Formula & System & Method & Remark & Ligand uptake energy (negative = exothermic) [eV] \\
\hline
fivefold-coordinated site on the α-AlF3 (01-12) surface & reaction Al(CH3)* + F* + CH4(g) → Al(CH3)2* + HF(g) at a top Al atom (originally bonded to 5 F), 1.92 nm^2 surface supercell & ωB97M-V//r2SCAN+rVV10 & not checked against measurements; a state may be metastable & 3.15 \\
GaF3(01-12) at its fivefold site & reaction Ga* + F* + Al(CH3)3(g) → Ga(CH3)* + AlF(CH3)2(g) at a top Ga atom (originally bonded to 5 F), 2.01 nm^2 surface supercell & r2SCAN+rVV10 & not checked against measurements; a state may be metastable & -0.59 \\
F-covered monoclinic ZrO2(-111), 18.0 F atoms/nm² & reaction Zr(C2H5)3* + F* + C2H6(g) → Zr(C2H5)4* + HF(g) at a top Zr atom (originally bonded to already come out onto the surface, 6.4 Å from its site, and has 6 F), restructured surface, 1.33 nm² supercell & r2SCAN+rVV10 & not checked against measurements; includes a rearrangement of the surface; the surface has many rebuilt forms, and lower ones may exist; the surface is metastable, as it has a lower form & 2.94 \\
amorphous HfO2 with 6.7 F per nm² & reaction Hf* + F* + H(Me2amd)(g) → Hf(Me2amd)* + HF(g) (Me2amd = N,N'-dimethylacetamidinate) at a top Hf atom (originally bonded to 5 F and 1 O), 1.19 nm² cell & RPBE//r2SCAN+rVV10 & not checked against measurements; one patch of a glass that a learned potential made; the surface is metastable, as it has a lower form & 0.83 \\
fluorinated anatase TiO2(101) with an F coverage of 10.3 nm⁻² & reaction Ti(CH3)* + F* + CH4(g) → Ti(CH3)2* + HF(g) at a top Ti atom (originally bonded to 4 O and 2 F), 1.16 nm^2 surface supercell & rev-vdW-DF2//r2SCAN+rVV10 & not checked against measurements; a state may be metastable & 2.50 \\
SnF4(001) & reaction Sn(hfac)3* + F* + Hhfac(g) → Sn(hfac)4* + HF(g) at a top Sn atom (originally bonded to 6 F), 1.65 nm² cell & RPBE//r2SCAN+rVV10 & not checked against measurements; a state may be metastable; crowded by its periodic images & 1.87 \\
ZrF4 (β polymorph), (100) surface & reaction Zr(CO)* + CO(g) → Zr(CO)2* at a top Zr atom (originally bonded to 6 F), 1.54 nm^2 surface supercell & ωB97M-V//r2SCAN+rVV10 & not checked against measurements & -0.31 \\
fluorinated bixbyite In2O3(111), with 3.4 F per nm² & reaction InH2* + F* + H2(g) → InH3* + HF(g) at a top In atom (originally bonded to 3 O and 3 F), 1.78 nm² cell & ωB97M-V//r2SCAN+rVV10 & not checked against measurements; a state may be metastable & 1.58 \\
amorphous-state AlOF & reaction Al* + F* + SiI4(g) → AlI* + SiFI3(g) at a top Al atom (originally bonded to 4 F and 2 O), restructured surface, 1.39 nm² supercell & rev-vdW-DF2//r2SCAN+rVV10 & not checked against measurements; one site of one small amorphous model & -0.14 \\
a-Al2O3 with 7.2 F/nm² & reaction Al(OCH3)* + F* + CH3OH(g) → Al(OCH3)2* + HF(g) at a top Al atom (originally bonded to 2 O and 2 F), 1.11 nm^2 surface supercell & RPBE//r2SCAN+rVV10 & not checked against measurements; one patch of a glass that a learned potential made; the surface is metastable, as it has a lower form & 0.28 \\
fluorinated hexagonal wurtzite (P6_3mc) ZnO(10-10) with 11.9 F/nm² & reaction Zn(NMe2)* + F* + Ga(NMe2)3(g) → Zn(NMe2)2* + GaF(NMe2)2(g) at a top Zn atom (originally bonded to 4 F and 1 O), 1.34 nm^2 surface supercell & RPBE//r2SCAN+rVV10 & not checked against measurements; the last uptake includes an O atom's return to its site; the surface is metastable, as it has a lower form & -0.46 \\
HfF4(100) with one added HfF4 unit & reaction Hf* + F* + HCl(g) → HfCl* + HF(g) at the added Hf atom (originally bonded to 6 F), 1.52 nm^2 surface supercell & HSE06-D3(BJ)//r2SCAN+rVV10 & not checked against measurements & 0.17 \\
(10-14) facet of MgCl2 & reaction Mg(THF)* + THF(g) → Mg(THF)2* at a top Mg atom (originally bonded to 5 Cl), 1.56 nm^2 surface supercell & HSE06-D3(BJ)//r2SCAN+rVV10 & not checked against measurements; a state may be metastable & -0.34 \\
(101) surface of α-cristobalite SiO2 with 4.9 F/nm² & reaction Si* + F* + SiH4(g) → SiH* + SiH3F(g) at a top Si atom (originally bonded to 3 O and 1 F), 1.63 nm^2 surface supercell & rev-vdW-DF2//r2SCAN+rVV10 & not checked against measurements & 0.21 \\
F-terminated β-Ga2O3(010) (11.6 F/nm²) & reaction Ga* + F* + Hacac(g) → Ga(acac)* + HF(g) at a top Ga atom (originally bonded to 3 F and 2 O), 1.37 nm^2 surface supercell & ωB97M-V//r2SCAN+rVV10 & not checked against measurements; the surface is metastable, as it has a lower form & -1.12 \\
unpassivated CaO(100) surface & reaction Ca(acac)* + Hacac(g) → Ca(acac)2* + H* (on O) at a top Ca atom (originally bonded to 5 O), 1.37 nm^2 surface supercell & rev-vdW-DF2//r2SCAN+rVV10 & not checked against measurements & -1.88 \\